Computed values

Crystal; Space group; System; Functional; Remark; Effective mass of electrons [m_0]; experimental value
NbTlBa₂O₆; R3̄, #148; +1.6% uniaxial deformation along [0001], cell otherwise fixed; PBEsol; -; 0.36; -
Be₅Cd₃S₄Se₄; P3m1, #156; external pressure of 8 GPa; HSE06; -; 0.35; -
orthorhombic barium titanate; -; [010], [100] shear strain component = +3%; revTPSS; doubtful; 0.58; BaTiO3 (P4mm): electron mass 6.5 m_e (n-type)
ordered MoSSe₀.₅Te₀.₅; P3m1, #156; under biaxial strain of -3% in the (0001) plane; r2SCAN+rVV10; -; 0.51; -